DFT results

rev-vdW-DF2 predicts that a two-dimensional structure of α-germanium monosulfide (layer count 1) (remark: doubtful) has a harmonic mean of the directional hole effective masses of 0.768 mₑ.